Calculated properties

compound  symmetry  case  theory  density of states N(E) averaged over approximately E_F ± 0.2 eV [states/eV per atom]
tetragonal CoAu2Zn5 (100) surface  I4/mmm, No. 139  9.8 Å thick  DFT (LDA)  0.363